First-principles data

Task: estimate the r2SCAN molecular dynamics result for one impact of a neutral 25 eV Ar atom on Cl-terminated Si(111) (one Cl per surface Si atom) (incident at 0° to the surface normal, trajectory 1.72 Å from Cl (height 2.1 Å above the top) and 1.72 Å from a top-level Si, 0 K slab, depth zero at the host's highest atom and increasing inward) (remark: one trajectory, not a mean).
Answer: ΔE_pot at 40.6 fs 5.16 eV, ΔE_pot at 49.3 fs 10.57 eV, ΔE_pot at 53.8 fs 13.15 eV, ΔE_pot at 77.1 fs 13.44 eV, ΔE_pot at 120.6 fs 16.76 eV and ΔE_pot at 174.6 fs 13.80 eV

Q: What does r2SCAN molecular dynamics give for the recoil ejection of SiF(OH) from the surface of α-cristobalite SiO2(101) bearing 4.9 F per nm², subsequently dosed with 0.6 HF per nm² (single trajectory, recoil energy 17.18 eV, whole SiF(OH) group kicked along the outward surface normal, 2 Si–O bonds to the surface, group's Si atom 1.47 Å below the topmost atom, 1.63 nm² cell, 0 K)?
A: The ΔE_pot at 7.5 fs is 2.49 eV, the ΔE_pot at 16.77 fs is 6.18 eV, the ΔE_pot at 26.88 fs is 9.10 eV, the ΔE_pot at 44.05 fs is 11.89 eV and the ΔE_pot at 74.57 fs is 13.19 eV.

Q: What does r2SCAN molecular dynamics give for one impact of a neutral 25 eV Ar atom on initially bare TiN(100), after 11.2 exchanges per nm² of N for 2 O (incident along the normal, aimed at a point 0.1 Å from the highest Ti atom, on a line that passes 0.10 Å from Ti at the top and 1.69 Å from O 0.4 Å above the top, slab at 0 K, depths below the host's highest atom, negative above it) (remark: one trajectory, not a mean)?
A: The ΔE_pot at 46.7 fs is 11.69 eV, the ΔE_pot at 63.4 fs is 12.97 eV, the ΔE_pot at 81.5 fs is 12.32 eV, the ΔE_pot at 98.3 fs is 11.75 eV, the ΔE_pot at 138.9 fs is 11.17 eV and the ΔE_pot at 517.2 fs is 3.87 eV.

Task: estimate the r2SCAN molecular dynamics result for one impact of a neutral 25 eV Ne atom on free-standing single-layer graphene (incident along the normal, aimed at a point 0.1 Å from the highest C atom, on a line that passes 0.10 Å from C at the top and 1.36 Å from C at the top, slab at 0 K, depths below the host's highest atom, negative above it) (remark: one trajectory, not a mean).
Answer: ΔE_pot at 0.8 fs 0.00 eV, ΔE_pot at 5 fs 0.36 eV, ΔE_pot at 9.3 fs 3.37 eV, ΔE_pot at 14.7 fs 14.40 eV, ΔE_pot at 15.8 fs 15.35 eV and ΔE_pot at 35.3 fs 14.11 eV